According to HSE06, a H interstitial defect in 3C-SiC (#216) (in the lowest form on its migration path) (remark: not checked against measurements) has a relaxation volume of the defect with charge +1, electron chemical potential at the VBM of 1.8 Å^3 and a relaxation volume of the defect with charge +1, electron chemical potential at the CBM of 1.4 Å^3. At the DD-r²SCAN level, an O interstitial defect complexed with a H interstitial defect in Si (in its lowest form at each charge) shows a relaxation volume of the defect with charge +1, electron chemical potential at the VBM of 16.9 Å^3, a relaxation volume of the defect with charge +1, electron chemical potential at the CBM of 14.1 Å^3, a (dE_f/dε_∥)_min over orientations, (001) biaxial strain, tension positive, q = +1, EF = E_VBM of -135 meV/%, a (dE_f/dε_∥)_max over orientations, (001) biaxial strain, tension positive, q = +1, EF = E_VBM of -125 meV/%, a strain derivative of the defect formation energy for uniaxial stress along [110] (tensile strain positive), charge state +1, EF at the VBM, minimum over defect orientations of -105 meV/% and a formation energy change per unit tensile strain under [110] uniaxial stress, highest value over orientations, q = +1, EF at the valence band maximum of -12 meV/%. According to HSE06, Ta at the Hf position in ferroelectric orthorhombic HfO₂ (in its lowest form at each charge) (remark: not checked against measurements) has a defect relaxation volume for q = 0 of -1.9 Å^3.